crystal	system	method	remark	thermodynamic charge-state transition energy (+2/+1) measured from the valence band top of 4H-SiC [eV]	EC − ε(+2/+1) of 4H-SiC [eV]	thermodynamic transition level ε(+2/+1) relative to the valence band maximum of amorphous SiO2 [eV]	trap level (+2/+1) below EC of a-SiO2 [eV]	thermodynamic charge-state transition energy (+1/0) measured from the valence band top of 4H-SiC [eV]	EC − ε(+1/0) of 4H-SiC [eV]
O vacancy near the SiO2 interface on the polar faces of 4H-SiC (model 3)	1.1 Å into a-SiO2 from interface 1, SiO2/4H-SiC(0001) (Si face), 2 Si neighbors	DFT-HSE06	one site in one model; a metastable level; this method missed its lab check	0.78	2.35	3.34	4.13	0.53	2.61